Simulation summary

At the HSE06 hybrid DFT level, InAlSe2 (I4/mcm) shows a theoretical smallest direct gap of 0.32 eV.
At the HSE06 hybrid DFT level, tetragonal BaCaNH (P4/nmm) shows a theoretical smallest direct gap of 2.35 eV.
At the r2SCANh level, Ruddlesden-Popper SrLa2Al2O7 shows a theoretical smallest direct gap of 4.47 eV, a ρ_calc of 6.13 g/cm^3 and an energy relative to the most stable decomposition products of 5 meV atom⁻¹.
According to HSE06 hybrid DFT, SbAsO3 (P21/c) has a theoretical smallest direct gap of 4.69 eV.
At the HSE06 hybrid DFT level, monoclinic La2LuScO6 (P2_1/c) shows a theoretical smallest direct gap of 6.14 eV, a ρ_calc of 7.06 g/cm^3 and an energy relative to the most stable decomposition products of 9 meV atom⁻¹.
At the r2SCAN+U level, FeMoO3 (Pnma) shows a theoretical smallest direct gap of 0.76 eV.
At the DFT (PBE) level, orthorhombic BaYbHf2O6 (Pmc2_1) shows a theoretical smallest direct gap of 0.41 eV.
According to HSE06 hybrid DFT, monoclinic PdSi2Se5 (Pm) has a theoretical smallest direct gap of 1.64 eV.
According to HSE06 hybrid DFT, orthorhombic BaInO2F (Pmma) has a theoretical smallest direct gap of 3.82 eV.
According to HSE06 hybrid DFT, K3SbTe4 (I-43m) has a theoretical smallest direct gap of 1.14 eV.
According to DFT (PBE), monoclinic LiBe2BS4 (Pc) has a theoretical smallest direct gap of 3.29 eV.
According to r2SCAN+U, tetragonal Sr2Co2O5 (P4/nbm) has a theoretical smallest direct gap of 1.80 eV.
At the HSE06 hybrid DFT level, hexagonal SrHgCdF6 (P-6) shows a theoretical smallest direct gap of 4.96 eV.
According to HSEsol, tetragonal Li2PbF6 (lithium hexafluoroplumbate) (P4_2/mnm) has a theoretical smallest direct gap of 5.72 eV, a theoretical band gap in the presence of spin-orbit coupling of 5.71 eV, a ρ_calc of 5.31 g/cm^3 and an energy relative to the most stable decomposition products of 14 meV atom⁻¹.
According to HSE06 hybrid DFT, PbO·2H2O (Cmc21) has a theoretical smallest direct gap of 3.05 eV.
According to HSE06 hybrid DFT, cubic Rb2TlInF6 (Fm-3m) has a theoretical smallest direct gap of 5.58 eV, a ρ_calc of 4.77 g/cm^3 and an energy relative to the most stable decomposition products of 32 meV atom⁻¹.